CdF2(111), reaction Cd(HCOO)2* → Cd vacancy + Cd(HCOO)2(g) at a top Cd atom (originally bonded to 7 F), 1.50 nm² cell; r2SCAN+rVV10 (remark: not checked against measurements; a state may be metastable); energy to desorb the etch product 4.48 eV
a-InGaO (In:Ga = 1:5), Ga atom (bonded to 5 O; 3.77 Å from the defect) at an O vacancy (charge 0; the missing O was bonded to 1 In and 2 Ga; nearest metals Ga at 1.5 Å, In at 1.8 Å, Ga at 2.3 Å, Ga at 3.2 Å and Ga at 3.4 Å); r²SCAN (remark: not checked against measurements; a learned potential made the glass; with the core hole its sign may differ); initial-state chemical shift of the Ga 1s binding energy from its mean in the defect-free film -0.21 eV; change in the atom's initial-state Ga 1s binding energy on introducing the defect 0.03 eV